DFT results

With r²SCAN, we obtain for ZnHfN2 (space group P3m1) a density of 9.37 g/cm3, an energy relative to the most stable decomposition products of -69 meV per atom and an energy of cohesion of 5.53 eV per atom. Calculations on SrNi2Ge (space group R-3m) with r²SCAN yield a ΔH<sub>f</sub> of -0.41 eV per atom. With HSE, we obtain for trigonal barium indium lead hydride (BaInPbH) (space group P3m1) a theoretical energy band gap of 0.20 eV. Experimentally, VOF (rutile, P42/mnm) has a density of 4.46 g/cm³ (directly observed density). With r2SCAN+U, we obtain for orthorhombic VOF (space group Pmn2<sub>1</sub>) a density of 4.33 g/cm3 and an energy relative to the most stable decomposition products of -31 meV per atom. With r2SCAN+rVV10, we obtain for orthorhombic BiOI (space group Pnma) a min ω<sub>opt</sub>(Γ) of 30 1/cm, a wavenumber of the highest vibrational mode at the Brillouin zone center with TO–LO splitting of 550 1/cm and a mean wavenumber of the polar vibrational modes of 66 1/cm. With HSE, we obtain for rhombohedral Cs<sub>2</sub>Cd(SeO<sub>3</sub>)<sub>2</sub> (space group R-3m) a theoretical smallest direct gap of 5.52 eV. Calculations on monoclinic Sn<sub>2</sub>SiSe<sub>4</sub> (space group Pc) with r²SCAN yield a total magnetic moment per atom of 0.00 μB/atom. With r2SCAN with independent particles and HSE06's gap, where absorption reaches 1 per μm, we obtain for hexagonal Ba<sub>3</sub>SnO<sub>3</sub>Te (space group P6<sub>3</sub>mc) (remark: 0.40 eV above the gap) an absorption onset (α = 1 μm⁻¹) of 2.87 eV. With r2SCAN+rVV10, we obtain for rhombohedral sodium strontium phosphide (Na<sub>4</sub>SrP<sub>2</sub>) (space group R-3m) a density of 2.44 g/cm3, an energy relative to the most stable decomposition products of 40 meV per atom and an energy of cohesion of 2.59 eV per atom. With GGA-PBEsol, we obtain for orthorhombic intermetallic SrAcTl<sub>2</sub> (space group Amm2) an ω<sub>log</sub> of 4.4 meV, a λ<sub>L</sub> (clean limit) of 91 nm, a clean-limit coherence length of 153 nm, a relative spread of the superconducting gap Δ<sub>k</sub> across the Fermi surface of 80 % and a λ⟨ω²⟩ of 28 meV². With HSE, we obtain for trigonal potassium platinum hydride (K<sub>3</sub>PtH<sub>6</sub>) (space group P-3m1) a theoretical energy band gap of 0.00 eV. Calculations on orthorhombic potassium calcium zinc oxide (K<sub>4</sub>CaZnO<sub>4</sub>) (space group I222) with HSE yield a theoretical energy band gap of 3.62 eV.